{"formula": "solid Ga2(mmp)2(Me)4", "case": "molecular crystal, space group P21/c, Z = 2 in the primitive cell, hypothetical structure based on the In analogue", "xc": "rev-vdW-DF2", "remark": "this method missed its lab check on differences between like compounds; melting and decomposition are ignored; this method overstates metal-organics' vapor pressures, on average over tenfold; this functional's sublimation energies depend on the pseudopotentials", "decimal logarithm of the saturated vapour pressure in Pa at 25 °C": -2.1, "decimal logarithm of the saturated vapour pressure in Pa at 50 °C": -0.5, "decimal logarithm of the saturated vapour pressure in Pa at 100 °C": 1.9, "decimal logarithm of the saturated vapour pressure in Pa at 150 °C": 3.7, "sublimation point at 1 Torr [K]": 379}
{"formula": "solid Ga(thf)Cl3", "case": "molecular crystal, SG P21/m, 2 f.u./primitive cell", "xc": "r²SCAN+rVV10//rev-vdW-DF2", "remark": "the same calculation in rev-vdW-DF2 missed its lab check on differences between like compounds; melting and decomposition are ignored", "decimal logarithm of the saturated vapour pressure in Pa at 25 °C": -1.0, "decimal logarithm of the saturated vapour pressure in Pa at 50 °C": 0.2, "decimal logarithm of the saturated vapour pressure in Pa at 100 °C": 2.2, "decimal logarithm of the saturated vapour pressure in Pa at 150 °C": 3.7, "sublimation point at 1 Torr [K]": 372}
{"formula": "ZnCl₂(s)", "case": "framework structure, space group P21/c, 12 formula units per primitive cell", "xc": "rev-vdW-DF2", "remark": "this method missed its lab check on differences between like compounds; melting and decomposition are ignored; this functional's sublimation energies depend on the pseudopotentials", "decimal logarithm of the saturated vapour pressure in Pa at 25 °C": -8.6, "decimal logarithm of the saturated vapour pressure in Pa at 250 °C": 0.9, "decimal logarithm of the saturated vapour pressure in Pa at 300 °C": 1.9, "decimal logarithm of the saturated vapour pressure in Pa at 350 °C": 2.8, "sublimation point at 1 Torr [K]": 583}
{"formula": "solid Al(iPr-amd)3", "case": "molecular crystal, space group R3, 1 formula unit per primitive cell, hypothetical packing copied from the In analogue, an ordered model of a disordered crystal", "xc": "r²SCAN-D4//rev-vdW-DF2", "remark": "the same calculation in rev-vdW-DF2 missed its lab check on differences between like compounds; melting and decomposition are ignored; this method overstates metal-organics' vapor pressures, on average over tenfold", "decimal logarithm of the saturated vapour pressure in Pa at 25 °C": -2.9, "decimal logarithm of the saturated vapour pressure in Pa at 125 °C": 2.5, "decimal logarithm of the saturated vapour pressure in Pa at 175 °C": 4.3, "decimal logarithm of the saturated vapour pressure in Pa at 225 °C": 5.7, "sublimation point at 1 Torr [K]": 389}
{"formula": "solid Cu2(C9H19N2O)2 (C9H19N2O has SMILES CCOC(=NC(C)C)[N-]C(C)C)", "case": "molecular crystal, SG P21/c, 2 f.u./primitive cell", "xc": "rev-vdW-DF2", "remark": "this method missed its lab check on differences between like compounds; melting and decomposition are ignored; this method overstates metal-organics' vapor pressures, on average over tenfold; a very soft mode may overstate the entropy and pressure; this functional's sublimation energies depend on the pseudopotentials", "decimal logarithm of the saturated vapour pressure in Pa at 25 °C": -5.0, "decimal logarithm of the saturated vapour pressure in Pa at 100 °C": 0.2, "decimal logarithm of the saturated vapour pressure in Pa at 150 °C": 2.6, "decimal logarithm of the saturated vapour pressure in Pa at 200 °C": 4.4, "sublimation point at 1 Torr [K]": 413}
{"formula": "solid Ru(C6H5O)(C5H5) (C6H5O has SMILES [O-]C=C1C=CC=C1)", "case": "molecular crystal, space group P212121, 4 formula units per primitive cell, hypothetical packing copied from the Fe analogue", "xc": "rev-vdW-DF2", "remark": "this method missed its lab check on differences between like compounds; melting and decomposition are ignored; this method overstates metal-organics' vapor pressures, on average over tenfold; this functional's sublimation energies depend on the pseudopotentials", "decimal logarithm of the saturated vapour pressure in Pa at 25 °C": -0.9, "decimal logarithm of the saturated vapour pressure in Pa at 50 °C": 0.4, "decimal logarithm of the saturated vapour pressure in Pa at 100 °C": 2.5, "decimal logarithm of the saturated vapour pressure in Pa at 150 °C": 4.0, "sublimation point at 1 Torr [K]": 364}
{"formula": "solid PbBr2", "case": "chain structure, space group Pnma, 4 formula units per primitive cell", "xc": "rev-vdW-DF2", "remark": "this method missed its lab check on differences between like compounds; melting and decomposition are ignored; the crystal's vibrations may need more k-points; this functional's sublimation energies depend on the pseudopotentials", "decimal logarithm of the saturated vapour pressure in Pa at 25 °C": -15.9, "decimal logarithm of the saturated vapour pressure in Pa at 425 °C": 1.3, "decimal logarithm of the saturated vapour pressure in Pa at 475 °C": 2.1, "decimal logarithm of the saturated vapour pressure in Pa at 525 °C": 2.8, "sublimation point at 1 Torr [K]": 750}
{"formula": "solid Ga2(C7H13N2)2(Me)4 (C7H13N2 has SMILES CC(C)[N-]C1=NCCC1)", "case": "molecular crystal, space group P21/c, Z = 2 in the primitive cell, hypothetical structure based on the Al analogue", "xc": "PBE0-D4//rev-vdW-DF2", "remark": "the same calculation in rev-vdW-DF2 missed its lab check on differences between like compounds; melting and decomposition are ignored; this method overstates metal-organics' vapor pressures, on average over tenfold", "decimal logarithm of the saturated vapour pressure in Pa at 25 °C": -0.6, "decimal logarithm of the saturated vapour pressure in Pa at 75 °C": 2.2, "decimal logarithm of the saturated vapour pressure in Pa at 125 °C": 4.2, "sublimation point at 1 Torr [K]": 347}
{"formula": "solid Ge3NH9 (SMILES [GeH3][N]([GeH3])[GeH3])", "case": "molecular crystal, space group P-1, 2 formula units per primitive cell, hypothetical packing copied from the Si analogue", "xc": "r²SCAN+rVV10//rev-vdW-DF2", "remark": "the same calculation in rev-vdW-DF2 missed its lab check on differences between like compounds; melting and decomposition are ignored", "decimal logarithm of the saturated vapour pressure in Pa at -125 °C": -4.4, "decimal logarithm of the saturated vapour pressure in Pa at -75 °C": 0.5, "decimal logarithm of the saturated vapour pressure in Pa at -25 °C": 3.4, "decimal logarithm of the saturated vapour pressure in Pa at 25 °C": 5.3, "sublimation point at 1 Torr [K]": 223}
{"formula": "solid Zr2(thd)2(OiPr)6", "case": "molecular crystal, space group P-1, 1 formula unit per primitive cell, an ordered model of a disordered crystal", "xc": "rev-vdW-DF2", "remark": "this method missed its lab check on differences between like compounds; melting and decomposition are ignored; this method overstates metal-organics' vapor pressures, on average over tenfold; a very soft mode may overstate the entropy and pressure; this functional's sublimation energies depend on the pseudopotentials", "decimal logarithm of the saturated vapour pressure in Pa at 25 °C": -10.7, "decimal logarithm of the saturated vapour pressure in Pa at 150 °C": -0.8, "decimal logarithm of the saturated vapour pressure in Pa at 200 °C": 1.7, "decimal logarithm of the saturated vapour pressure in Pa at 250 °C": 3.7, "sublimation point at 1 Torr [K]": 483}
{"formula": "solid Ga(dmap)2Cl", "case": "molecular crystal, SG P1̄, 2 f.u./primitive cell", "xc": "r²SCAN-D4//rev-vdW-DF2", "remark": "the same calculation in rev-vdW-DF2 missed its lab check on differences between like compounds; melting and decomposition are ignored; this method overstates metal-organics' vapor pressures, on average over tenfold", "decimal logarithm of the saturated vapour pressure in Pa at 25 °C": -1.3, "decimal logarithm of the saturated vapour pressure in Pa at 75 °C": 1.3, "decimal logarithm of the saturated vapour pressure in Pa at 125 °C": 3.2, "decimal logarithm of the saturated vapour pressure in Pa at 175 °C": 4.6, "sublimation point at 1 Torr [K]": 369}
{"formula": "solid Yb(C5H5)3", "case": "molecular crystal, space group P212121, 4 formula units per primitive cell", "xc": "rev-vdW-DF2", "remark": "this method missed its lab check on differences between like compounds; melting and decomposition are ignored; this method overstates metal-organics' vapor pressures, on average over tenfold; this functional's sublimation energies depend on the pseudopotentials", "decimal logarithm of the saturated vapour pressure in Pa at 25 °C": -4.6, "decimal logarithm of the saturated vapour pressure in Pa at 125 °C": 0.4, "decimal logarithm of the saturated vapour pressure in Pa at 175 °C": 2.1, "decimal logarithm of the saturated vapour pressure in Pa at 225 °C": 3.4, "sublimation point at 1 Torr [K]": 449}
{"formula": "solid In3(C2H6Sb)3(Me)6 (C2H6Sb has SMILES [CH3][Sb-][CH3])", "case": "molecular crystal, SG P21/c, 4 f.u./primitive cell", "xc": "r²SCAN-D4//rev-vdW-DF2", "remark": "the same calculation in rev-vdW-DF2 missed its lab check on differences between like compounds; melting and decomposition are ignored; this method overstates metal-organics' vapor pressures, on average over tenfold; a very soft mode may overstate the entropy and pressure", "decimal logarithm of the saturated vapour pressure in Pa at 25 °C": -1.6, "decimal logarithm of the saturated vapour pressure in Pa at 50 °C": 0.3, "decimal logarithm of the saturated vapour pressure in Pa at 100 °C": 3.4, "decimal logarithm of the saturated vapour pressure in Pa at 150 °C": 5.7, "sublimation point at 1 Torr [K]": 351}
{"formula": "solid Cu2(C11H23N2O)2 (C11H23N2O has SMILES CC(C)N=C([N-]C(C)C)OC(C)(C)C)", "case": "molecular crystal, orthorhombic, Pbca, Z = 4", "xc": "r²SCAN-D4//rev-vdW-DF2", "remark": "the same calculation in rev-vdW-DF2 missed its lab check on differences between like compounds; melting and decomposition are ignored; this method overstates metal-organics' vapor pressures, on average over tenfold", "decimal logarithm of the saturated vapour pressure in Pa at 25 °C": -4.9, "decimal logarithm of the saturated vapour pressure in Pa at 125 °C": 1.4, "decimal logarithm of the saturated vapour pressure in Pa at 175 °C": 3.5, "decimal logarithm of the saturated vapour pressure in Pa at 225 °C": 5.2, "sublimation point at 1 Torr [K]": 413}
{"formula": "SiH₄(s)", "case": "molecular crystal, space group P212121, 4 formula units per primitive cell, hypothetical packing copied from the Ge analogue", "xc": "rev-vdW-DF2", "remark": "this method missed its lab check on differences between like compounds; melting and decomposition are ignored; the crystal has an imaginary mode; this functional's sublimation energies depend on the pseudopotentials", "decimal logarithm of the saturated vapour pressure in Pa at -175 °C": 1.5, "decimal logarithm of the saturated vapour pressure in Pa at -125 °C": 4.9, "decimal logarithm of the saturated vapour pressure in Pa at 25 °C": 8.0, "sublimation point at 1 Torr [K]": 104}
{"formula": "solid Cu2(C10H17N2)2 (C10H17N2 has SMILES CC1(C)CC2CC(C)(C)[N-]C2=N1)", "case": "molecular crystal, orthorhombic, Pbca, Z = 4", "xc": "PBE0-D4//rev-vdW-DF2", "remark": "the same calculation in rev-vdW-DF2 missed its lab check on differences between like compounds; melting and decomposition are ignored; this method overstates metal-organics' vapor pressures, on average over tenfold", "decimal logarithm of the saturated vapour pressure in Pa at 25 °C": -6.6, "decimal logarithm of the saturated vapour pressure in Pa at 200 °C": 2.1, "decimal logarithm of the saturated vapour pressure in Pa at 250 °C": 3.5, "decimal logarithm of the saturated vapour pressure in Pa at 300 °C": 4.7, "sublimation point at 1 Torr [K]": 473}